Calculated properties

With rev-vdW-DF2, we obtain for the (001) surface of PbSeO4 (space group P21/c) (3.5 Å film) an ionization potential of 7.44 eV.
With r2SCAN meta-GGA, we obtain for TlHClBr (010) (space group No. 8) (10.0 Å thin film) an ionization potential of 6.35 eV.
With r2SCAN+rVV10, we obtain for an atomically thin sheet of PbGe₂Br₆ (space group No. 12) (3 layers thick) an ionization potential of 6.72 eV.
With r2SCAN meta-GGA, we obtain for AlTiTaO₆ (100) (space group No. 102) (6.9 Å thin film) an ionization potential of 8.17 eV.